DFT results

hexagonal ZrO (P-62m) (+1.6% uniaxial strain along [1-100], other dimensions held) was studied in DFT (PBEsol), where its density of states within about 0.2 eV of the Fermi energy equals 0.061 states/eV per atom, its strain energy per atom equals 3.593 meV/atom and its σ_uniaxial (tensile > 0) equals 5.497 GPa. Within DFT (PBEsol), NiMgO2 (I4_1/amd) ((001) biaxial strain, ε∥ = +2%, ε⊥ = 0) (remark: not the ground state) is found to have a density of states within about 0.2 eV of the Fermi energy of 0.255 states/eV per atom, a DOS spin polarization near EF of -21.75 %, a maximum local spin moment of 1.454 μB, a strain energy per atom of 8.916 meV/atom and a mean in-plane stress (negative in compression) of 7.457 GPa. Within DFT (PBEsol), AuCu2In (Pmmm) (on the lattice of AuAg2In) is found to have a density of states within about 0.2 eV of the Fermi energy of 0.317 states/eV per atom, a mean carrier speed at the Fermi energy of 11.03 10⁵ m/s, a Drude plasma energy ħω_p averaged over directions of 8.121 eV and a bulk resistivity × MFP, directional mean of 8.892 10⁻¹⁶ Ω m². Within HSE06 hybrid DFT, delta-Al3Ni2 (P-3m1) (+1.5% shear strain between [0001] and [11-20]) is found to have a density of states within about 0.2 eV of the Fermi energy of 0.206 states/eV per atom, a strain energy per atom of 0.944 meV/atom and a shearing stress of 1.521 GPa. GaZnNiLa (R3m) was studied in r2SCAN meta-GGA, where its density of states within about 0.2 eV of the Fermi energy equals 0.797 states/eV per atom, its mean carrier speed at the Fermi energy equals 3.297 10⁵ m/s, its Drude plasma energy ħω_p averaged over directions equals 4.106 eV, its basal-plane Drude plasma energy ħω_p equals 4.525 eV, its c-axis unscreened plasma energy equals 3.101 eV and its bulk resistivity × MFP, directional mean equals 12.57 10⁻¹⁶ Ω m². Within MS2, RuNb3 (Pm-3n) is found to have a density of states within about 0.2 eV of the Fermi energy of 0.684 states/eV per atom. GaOs (Pm-3m) was studied in r2SCAN meta-GGA, where its density of states within about 0.2 eV of the Fermi energy equals 0.691 states/eV per atom and its mean carrier speed at the Fermi energy equals 6.551 10⁵ m/s. Within rMS-RPBEl, InIr2Ti (P4/mmm) is found to have a density of states within about 0.2 eV of the Fermi energy of 0.440 states/eV per atom and a mean carrier speed at the Fermi energy of 4.443 10⁵ m/s. HfZrCu2 (P4mm) was studied in r2SCAN+SOC, where its density of states within about 0.2 eV of the Fermi energy equals 0.550 states/eV per atom and its mean carrier speed at the Fermi energy equals 4.813 10⁵ m/s. Within DFT-LDA, Zn2Ti6As (P-62m) is found to have a density of states within about 0.2 eV of the Fermi energy of 1.105 states/eV per atom. PbSi3CGe3 (Pmm2) (biaxially strained by +3.6% in the (100) plane) was studied in GFN1-xTB (tight binding), where its density of states within about 0.2 eV of the Fermi energy equals 0.037 states/eV per atom, its strain energy per atom equals 24.54 meV/atom and its mean in-plane stress (negative in compression) equals 4.725 GPa. Cu2BaAsP (I4mm) was studied in rSCAN, where its density of states within about 0.2 eV of the Fermi energy equals 0.491 states/eV per atom.